First-principles data

Crystal, Symmetry, Case, Method, Remark, Result
gas-phase dissociative electron attachment e⁻ + SnMe2F → SnMe2⁻ + F, -, -, r²SCAN-D4//ωB97X-D3(BJ), not checked against measurements, thermochemical reaction threshold ΔE(0 K) 3.34 eV
"initially bare monoclinic ZrO2(-111), after replacing 3.0 O per nm² by 2 Br each", -, 1.33 nm² cell, RPBE//r²SCAN+rVV10, -, "shift of the vacuum level from the unmodified surface, relative to the potential deep in the slab 1.22 eV"
polar orthorhombic (Pca21) ZrO2 with Sr on 3.12% of the cation sites and compensating vacancies on 1.56% of the O sites, -, "(111) film at -2% biaxial strain, one quasi-random Zr31SrO63 cell, lowest unconstrained path found for polarization reversal in 32 formula units", LDA, not checked against measurements, ferroelectric switching energy barrier 26.4 meV per formula unit
amorphous Al2O3 film surface with an areal OH density of 7.2/nm², -, "inhibitor layer of pyrrole (bound by pyrrole + OH* → C4H4N* + H2O), surface cell area 1.11 nm²", r²SCAN+rVV10, this method missed its lab check on layers' densities and losses; one patch of a glass that a learned potential made; sensitive to the site; the slab has a lower form; this layer may not form, "saturation uptake per unit area, until sites run out or further molecules gain over 0.6 eV less than the first 2.7 molecules per nm²"
conversion of H2O2 and GeH(GeH3)(SiH3)2 to H2O and GeH(GeH3)(SiH3)(OSiH3) in an aqueous medium, -, "un-ionized molecules at 1 M in pure water, without explicit solvation", r²SCAN-D4/SMD//B3LYP-D4, checked against only a few measurements, free energy of reaction ΔGr (T = 25 °C) -402.4 kJ mol⁻¹
substitutional Si at a site 0.7 Å below the Ru(10-10) surface, -, -, RPBE on rescaled rev-vdW-DF2 geometries, the same calculation in rev-vdW-DF2 missed its lab check on pure metals, Si-for-Ru substitution energy vs. solid silicon and ruthenium -1.50 eV; energy change on moving the impurity to this site from an equivalent site 4.6 Å below the surface -1.15 eV
the aqueous cleavage of the Si-Si bond of SiH2(OH)-SiH3 (a cluster model of silicon) by F⁻, -, "3 further explicit waters, etchant at 1 mol/L, associative path", PBE0-D3(BJ)/SMD//B3LYP-D4, this method missed its lab check; the change with temperature is unreliable, per-bond log10 TST rate (rate in s⁻¹) for 1 M etchant at T = 80 °C 3.6
"Ge(100)-(2×1), with one H on each dimer atom", -, "band of the antisymmetric C-H stretch of CH3 bonded to N (6 modes per cell) at the reacting site after the step Ge-H* + Hf(NEtMe)4 → Ge-Hf(NEtMe)3* + HNEtMe, 1.3 nm² cell", r²SCAN+rVV10, the product may have lower forms, average bond length for the stretching mode 1.101 Å; Cartesian harmonic force constant k coupling the two atoms along their bond 27.6 eV/Å²
SiMe4 adsorbed on α-quartz SiO2(0001) with 9.7 geminal silanols per nm², -, 0.70 intact molecules per nm², r²SCAN+rVV10, this method missed its lab check, "E_slab+ads − E_slab − E_ads,free -0.35 eV"
ZnSe, F-43m, "Hg substituting for Zn at the (111) coherent twin boundary, rotation twin, q = 0", PBEsol on r²SCAN geometries, not checked against measurements, "ΔE_seg (site adjacent to the fault plane, nearest position, negative = segregation favored) -0.013 eV"
2H-MoS2 (P63/mmc) with Ta on 4.17% of the Mo sites (7.7×10²⁰ cm⁻³), -, "bulk layered crystal, periodic array of neutral dopants, at the undoped r2SCAN+rVV10 lattice, no spin-orbit coupling", r²SCAN on r²SCAN+rVV10 geometries, not checked against measurements, εv − εF for the undoped host with a jellium background at matched hole concentration 0.380 eV
bare Rh(111) slab, -, "Mo atom (in MoO2; bonded to 2 O, and to 3 Rh of the surface) of the adsorbed product of the step MoO2Cl* → MoO2* + Cl* (earlier: MoO2Cl2 dissociates at its bond to Cl), adsorbed at an areal density of 1.01/nm²", r²SCAN ΔSCF on r²SCAN+rVV10 geometries, not checked against measurements; the product may have lower forms; less sure for a transition metal in a compound, "binding-energy shift ΔEB of the Mo 3d5/2 level from that of Mo bound to 2 O and 2 Cl in gaseous MoO2Cl2 after addition of the adsorbate-free surface's work function φ -5.56 eV; Mo 3d5/2 initial-state CLS (vs. Mo bonded to 2 O and 2 Cl in gas-phase MoO2Cl2, adsorbate-free surface work function added) -1.90 eV; final-state (screening) part of the Mo 3d5/2 shift (relative to Mo bonded to 2 O and 2 Cl in gaseous MoO2Cl2, after adding the adsorbate-free surface's work function) -3.66 eV"
gaseous Co(MeCp)H, -, name: hydrido(methylcyclopentadienyl)cobalt, ωB97M-V without VV10//ωB97X-D3(BJ), -, dipole moment μ 1.78 D
"InGaZnO4 (amorphous, bare surface)", -, "C atom (in C2H8NSi; bonded to 3 H and N; C-N 1.48 Å) of reacted SiH3(NMe2) (split into C2H8NSi (on O and Zn) and H (on Ga)), adsorbed at an areal density of 0.86/nm²", r²SCAN ΔSCF on r²SCAN+rVV10 geometries, "its lab check passed, but had no case like this; one small patch, and a learned potential made the glass; other products may be lower", C 1s XPS binding energy referred to the vacuum level of the surface before adsorption and calibrated to a single measured peak 292.09 eV
layer of F(ads) on Si-terminated hex-MoSi2(10-11), -, supercell area of 1.07 nm², RPBE//rev-vdW-DF2, not checked against measurements; the surface itself rearranges; lies above a mixture of thinner and denser layers in rev-vdW-DF2, "mean formation energy per adsorbate at 5.6 per nm², against F2(g) -3.68 eV"
Ge–Ge bond scission in GeH2(GeH3)-GeH3 (Ge cluster model) by aqueous HF2⁻ in the presence of NH4⁺, -, "microsolvated by 3 additional H2O, c(preassociated etchant) = 1 mol/L, direct path without an adduct", ωB97M-V/SMD//B3LYP-D4, this method missed its lab check; ωB97M-V's barriers for Ge and SiGe are far above those from measured etch rates, "gas-phase electronic term ΔE‡_gas of the Gibbs energy of activation at 25 °C 137.9 kJ mol⁻¹; continuum solvation contribution to ΔG‡ at 25 °C -41.9 kJ mol⁻¹; ΔZPE term of the free-energy barrier ΔG‡ at 25 °C 4.5 kJ mol⁻¹; thermal enthalpy part of the Gibbs energy barrier at 25 °C 2.1 kJ mol⁻¹; entropic component of the activation free energy (−TΔS, 25 °C) 48.6 kJ mol⁻¹"
gaseous Ir(C5Me5)⁻, -, "quartet, anion of: (pentamethylcyclopentadienyl)iridium", ωB97X-D3(BJ), -, net atomic charge of iridium in the Hirshfeld scheme -0.40 e; Hirshfeld charge on the pentamethylcyclopentadienyl ligand -0.59 e; Hirshfeld spin population on the Ir atom 2.48; Hirshfeld spin population on the pentamethylcyclopentadienyl ligand 0.51
gas-phase reaction Al(CH3CH(CH2)CH3)2(CH3) → AlH(CH3CH(CH2)CH3)(CH3) + CH3C(CH2)CH3, -, -, CCSD(T)//PBE0-D3(BJ), the same calculation in ωB97M-V missed its lab check, ΔrH(298 K) 101.6 kJ mol⁻¹
TiAl, P4/mmm, "C_{i} center, lowest-energy site, C coordinated by 2 Al and 4 Ti", r2SCAN, "run without spin, though r2SCAN would give the crystal moments", QTAIM atomic charge q(C) -2.64 e; carbon atomic volume V from Bader partitioning 15.0 Å³
the reaction cyclo[CH2CH2CH2CH2CH2CH]* → cyclo[CH2CH2CH2CH2CHCH]* + H* on Ir(111), -, -, rev-vdW-DF2, not checked against measurements, ΔrE for separately adsorbed species -0.13 eV
an isolated pair of neutral Al and Au atoms, -, "lowest electronic state found, relative to the separate atoms", scalar-relativistic MP2, not checked against measurements, interaction energy at a separation of 2 Å -2.829 eV
polar orthorhombic ZrO2 (space group 29) with a cation-site Ge fraction of 3.12%, -, "no applied stress, one SQS realization with cell contents Zr31GeO64", r²SCAN+rVV10, -, "Z*(Ge), mean 4.46 e; Z*(Zr), mean 5.37 e; Z*(O), mean -2.67 e"
single Si-for-Ni substitution 0.1 Å deep in the Ni/Si-terminated NiSi(010) slab, -, b < a < c setting, r²SCAN+rVV10 on rescaled rev-vdW-DF2 geometries, the same calculation in rev-vdW-DF2 missed its lab check on pure metals, "formation energy of substitutional Si on the Ni site, referenced to solid Si and ferromagnetic solid Ni 0.74 eV; energy change on moving the impurity to this site from an equivalent site 5.0 Å below the surface -1.99 eV"
beta-Si3N4, -, "(C_{Si}–Mg_{Si}) defect complex, charge -1, C1 symmetry, local vibrational mode: the 3rd highest of 3 found about its light atoms, mostly of atoms other than the defect's C, in a phonon gap", r2SCAN, "its lab check passed, but had no case like this; further local modes may be missing; may lie within the host's longitudinal optical band", ω_harm 778 cm⁻¹; harmonic LVM frequency (defect carbon as ¹³C instead of ¹²C) 777 cm⁻¹